With r2SCAN with HSE06 band edges, we obtain for a P-on-Cr substitution in BiCr4O14Rb in P21/c (site 4e at 0.23 0.05 0.63) a trap level Et − Ev (0/-1) of 1.31 eV and a trap depth Ec − Et (0/-1) of 2.11 eV.

Calculations on electron self-trapping in Bi3In4S10 in P-1 with DFT-r2SCAN (remark: no self-trapped carrier was found) yield an energy gain of the trapped state over the delocalized state of 0.00 eV.

Calculations on an In antisite on the Sr site in CuInS3Sr in P21/m (in the growth that favours it most) with r2SCAN with HSE06 band edges (remark: further charges may be stable) yield a formation energy with the Fermi level at midgap of 0.72 eV.

With DFT-HSE06, we obtain for an O vacancy in C18H6F6N2O4 in P21/c (site 4e at 0.18 0.66 0.31) a trap level Et − Ev (0/-1) of 2.86 eV and a trap depth Ec − Et (0/-1) of 0.53 eV.

With DFT-r2SCAN, we obtain for a (112)-oriented InNi2SbZr2 surface in I-42d (top layer 2 Zr, then 2 Ni, from the bulk band edges) a valence band maximum below the vacuum level of 3.50 eV.

Calculations on a Mg-on-Ga substitution in Ba2GaTe5Y in Cmc21 (in the growth that favours it most) with r2SCAN+rVV10 with HSE06 band edges (remark: further charges may be stable) yield a formation energy E_f of the defect with charge +1 for a Fermi level at the top of the valence band of 0.54 eV and a formation energy E_f of the defect with charge -1 for a Fermi level at the top of the valence band of 0.69 eV.

With DFT-HSE06, we obtain for a C-on-O substitution paired with a Zr-on-Al substitution in alpha-Al2O3 in R-3c (remark: C_O–Zr_Al(-3) has rearranged away from the named sites; the host may rearrange around C_O–Zr_Al(-3)) a binding energy Eb for Fermi level at the conduction band minimum (> 0 is attractive) of 0.09 eV.

With r2SCAN+rVV10 with HSE06 band edges, we obtain for Na vacancy in Na4HgP2 in R-3m (site 6c at 0 0 0.4, in the growth that favours it most) (remark: further charges may be stable) a formation energy with the Fermi level at midgap of 1.13 eV.